* cubic Mn2PdAu [Fm-3m, cubic]: PET-OMat-S (machine-learned potential) (remark: not the ground state) C11 114.6 GPa, C12 119.3 GPa, C44 65.24 GPa
* cubic TaGe [F-43m, cubic]: r2SCAN (remark: doubtful: the cell is unstable against strain in DFT) C11 113.2 GPa, C12 92.81 GPa, C44 -7.47 GPa
* tetragonal NbMo4 [I4/mmm, tetragonal]: MACE-MPA-0 (machine-learned potential) C11 275.7 GPa, C12 191.0 GPa, C13 123.3 GPa, C33 389.6 GPa, C44 33.55 GPa
* hexagonal HfSiN2 [P-6m2, hexagonal]: PET-OMat-S (machine-learned potential) C11 162.4 GPa, C12 213.3 GPa, C13 97.17 GPa, C33 497.6 GPa, C44 -723.2 GPa
* LaLuO3 [P3m1]: MACE-MPA-0 (machine-learned potential) C11 169.3 GPa, C12 150.2 GPa, C13 74.76 GPa, C33 147.1 GPa, C44 49.54 GPa
* cubic TiGe [F-43m, cubic]: PBEsol (remark: doubtful: the cell is unstable against strain in DFT) C11 54.76 GPa, C12 72.11 GPa, C44 -17.08 GPa
* rhombohedral PbZnSSe [R3m, rhombohedral]: PET-MAD-S 1.6 (machine-learned potential) C11 64.29 GPa, C12 31.17 GPa, C13 25.62 GPa, C33 66.71 GPa, C44 -10.64 GPa
* rhombohedral Au5Sb [R32, rhombohedral]: PET-OMAD-S (machine-learned potential) C11 47.10 GPa, C12 216.6 GPa, C13 124.3 GPa, C33 157.8 GPa, C44 11.71 GPa
* hexagonal Ti3P2S3 [P-62m, hexagonal]: PET-OMat-S (machine-learned potential) C11 218.6 GPa, C12 107.8 GPa, C13 29.92 GPa, C33 125.5 GPa, C44 -74.39 GPa
* tetragonal InAuO [P4/mmm, tetragonal]: SevenNet-0 (machine-learned potential) (remark: doubtful: it relaxed to a cell whose proportions differ from the given one's by over 8%) C11 112.8 GPa, C12 119.2 GPa, C13 58.26 GPa, C33 141.2 GPa, C44 5.83 GPa
* tetragonal TiMoCu2 [P4mm, tetragonal]: MACE-MPA-0 (machine-learned potential) C11 156.3 GPa, C12 164.4 GPa, C13 136.8 GPa, C33 285.8 GPa, C44 55.28 GPa
* Ba2HfSi2O8 [P4bm]: MACE-MPA-0 (machine-learned potential) C11 188.5 GPa, C12 72.82 GPa, C13 49.77 GPa, C33 83.75 GPa, C44 -11.65 GPa